First-principles data

## rhombohedral barium selenite (R3c)
r²SCAN results
hole effective mass in the ab plane: 1.3 m_0
m*_h,∥c: 0.97 m_0

## triclinic Na2Co(SeO4)2 (P-1)
r2SCAN+U results
hole eff. mass (a direction): 2.6 m_0
hole mass m_h at 4 degrees from [01−1]: 19 m_0

## Ba2NdInS5 (Cmc21)
r2SCAN+rVV10 results
b-axis hole effective mass: 0.52 m_0
hole eff. mass (a direction): 3.1 m_0
m*_h,∥c: 3.5 m_0

## monoclinic C3H6N10O2 (Pc)
r2SCAN+rVV10 results
b-axis hole effective mass: 7.6 m_0
effective mass of holes at 34° to the a-axis: 14 m_0
hole mass m_h at 23 degrees from [101]: 15 m_0

## C19H21NO3 (P1)
r2SCAN+rVV10 results
hole mass m_h at 21 degrees from [101]: 11 m_0
hole mass m_h at 13 degrees from [1−1−1]: 16 m_0
hole mass m_h at 9 degrees from [11−1]: 22 m_0

## post-perovskite calcium stannate
r²SCAN results
m*_h,∥c: 1.9 m_0
hole eff. mass (a direction): 5.2 m_0
b-axis hole effective mass: 6.7 m_0

## monoclinic C10H20Cl2N2O2Si2 (P21/c)
r2SCAN+rVV10 results
effective mass of holes at 6° to the a-axis: 2.2 m_0
hole effective mass at 6° from the normal to the ab plane: 5.4 m_0
b-axis hole effective mass: 8.5 m_0

## orthorhombic copper carbodiimide (Cmcm)
r²SCAN results
m*_h,∥c: 0.12 m_0
hole eff. mass (a direction): 0.83 m_0
b-axis hole effective mass: 18 m_0

## rhombohedral Li5NCl2 (R-3m)
r²SCAN results
hole effective mass in the ab plane: 0.99 m_0

## triclinic C15H15F2N3O4S (P-1)
r2SCAN+rVV10 results
effective mass of holes at 20° to the ac-plane normal: 6.3 m_0
hole mass m_h at 10 degrees from [10−1]: 8.7 m_0
hole mass m_h at 14 degrees from [111]: 36 m_0

## monoclinic Rb3VBr7 (Cm)
r2SCAN+U+rVV10 results
effective mass of holes at 6° to the a-axis: 2.1 m_0
b-axis hole effective mass: 2.8 m_0
hole effective mass at 6° from the normal to the ab plane: 7.6 m_0

## orthorhombic LiSr2NH2 (Pnma)
r²SCAN results
b-axis hole effective mass: 2.8 m_0
hole eff. mass (a direction): 10 m_0

## tetragonal FrYSe4 (P4/nbm)
r2SCAN+rVV10 results
hole effective mass in the ab plane: 0.31 m_0

## MgTeO3 (Pnma)
r²SCAN results
hole eff. mass (a direction): 1.9 m_0
m*_h,∥c: 4.3 m_0
b-axis hole effective mass: 8.4 m_0

## rhombohedral K2Sr(SeO4)2 (R-3m)
r²SCAN results
hole effective mass in the ab plane: 3.6 m_0
m*_h,∥c: 35 m_0

## rhombohedral Pb2MgTeO6 (R-3)
r²SCAN results
hole effective mass in the ab plane: 1.9 m_0
m*_h,∥c: 0.96 m_0